Computed values

| Formula | Symmetry | Case | Theory | Remark | Result |
|---|---|---|---|---|---|
| ZnSiO3 (zinc metasilicate) | Imm2 | Imm2 starting structure | PBEsol+U | - | theoretical direct gap E_g,dir 3.278 eV |
| ZnHg5Te6 | P31m | - | PBE+D3(BJ) | doubtful: it includes the strain energy of another functional's geometry | formation enthalpy -0.10 eV/atom |